In-Ga-Zn oxide (amorphous, 1:1:2 metal atomic ratio), Ga atom (bonded to 5 O at 1.90 to 2.04 Å), defect-free, melt-quenched sample 4; r²SCAN (remark: such values missed their lab check; a learned potential made the glass); ⁷¹Ga quadrupole coupling constant (C_Q): -11.5 MHz; EFG tensor asymmetry: 0.65
amorphous InGaZnO$_{4}$ cooled from the melt at 3 K/ps, Ga atom (bonded to 4 O; to 5 O without the defect; 2.98 Å from the defect) at an O vacancy holding one H (charge -1; as H on metal; the missing O was bonded to 1 Ga and 2 Zn; nearest metals Ga at 1.8 Å, Zn at 2.0 Å, Zn at 2.7 Å, Ga at 3.0 Å and Ga at 3.3 Å); LAK on r²SCAN geometries (remark: such values missed their lab check; a learned potential made the glass; metals trap two of the electrons, and in HSE06 such forms are almost never as stable as charge +1; includes a lasting rearrangement of the glass; the sign means little, as η is near 1); ⁷¹Ga quadrupole coupling constant (C_Q): -18.0 MHz
In-Ga-O in the amorphous phase (In:Ga at. ratio 1:1), Ga atom (neighbours O at 1.90, 1.96, 1.99 and 2.17 Å; H at 1.67 Å; nearest metal Ga at 3.05 Å; 1.67 Å from the defect) at an O vacancy holding one H (charge +1; as H on metal; the missing O was bonded to 1 In and 2 Ga; nearest metals Ga at 1.8 Å, Ga at 2.2 Å, In at 2.5 Å, Ga at 2.8 Å and In at 3.6 Å); HSE06 on r²SCAN geometries (remark: such values missed their lab check; a learned potential made the glass); ⁷¹Ga quadrupole coupling constant (C_Q): 17.2 MHz; EFG tensor asymmetry: 0.85
amorphous Ga$_{2}$O$_{3}$ (a-Ga$_{2}$O$_{3}$), Ga atom (bonded to 4 O at 1.82 to 1.91 Å) (the higher in coupling of 2 such), defect-free, melt-quenched sample 2; LAK on r²SCAN geometries (remark: such values missed their lab check; a learned potential made the glass); ⁷¹Ga quadrupole coupling constant (C_Q): 22.1 MHz
Ga-Zn-O in the amorphous phase (Ga:Zn at. ratio 2:1), Ga atom (bonded to 4 O; 3.70 Å from the defect) at an O vacancy (charge +2; the missing O was bonded to 1 Ga and 2 Zn; nearest metals Ga at 1.9 Å, Zn at 2.9 Å, Ga at 2.9 Å, Zn at 3.0 Å and Zn at 3.1 Å); LAK on r²SCAN geometries (remark: such values missed their lab check; a learned potential made the glass); ⁷¹Ga quadrupole coupling constant (C_Q): 19.7 MHz
In-Ga-Zn oxide (amorphous, 1:3:2 metal atomic ratio), Ga atom (bonded to 4 O; 3.00 Å from the defect) at interstitial H (charge -1; as H on metal; nearest metals Ga at 1.5 Å, Zn at 2.6 Å, Ga at 3.0 Å, Ga at 3.0 Å and Ga at 3.1 Å); LAK on r²SCAN geometries (remark: such values missed their lab check; a learned potential made the glass; usually not the lowest form at this charge; the sign means little, as η is near 1); ⁷¹Ga quadrupole coupling constant (C_Q): -14.2 MHz
In-Ga-Zn oxide (amorphous, 2:2:1 metal atomic ratio), Ga atom (neighbours O at 1.90, 1.91, 1.95 and 1.97 Å; H at 1.67 Å; nearest metal Zn at 2.88 Å; 1.67 Å from the defect) at interstitial H (charge -1; as H on metal; nearest metals Ga at 1.7 Å, Zn at 1.7 Å, In at 3.0 Å, Ga at 3.0 Å and In at 3.2 Å); HSE06 on r²SCAN geometries (remark: such values missed their lab check; a learned potential made the glass; usually not the lowest form at this charge; includes a lasting rearrangement of the glass; the sign means little, as η is near 1); ⁷¹Ga quadrupole coupling constant (C_Q): -14.2 MHz; EFG tensor asymmetry: 1
In-Ga-Zn oxide (amorphous, 1:4:1 metal atomic ratio), Ga atom (bonded to 4 O; 3.72 Å from the defect) at an O vacancy holding one H (charge +1; as H on metal; the missing O was bonded to 3 Ga; nearest metals Ga at 1.8 Å, Ga at 2.0 Å, Ga at 2.2 Å, Ga at 3.1 Å and Zn at 3.1 Å); r²SCAN (remark: such values missed their lab check; a learned potential made the glass; the sign means little, as η is near 1); ⁷¹Ga quadrupole coupling constant (C_Q): -26.7 MHz; EFG tensor asymmetry: 0.92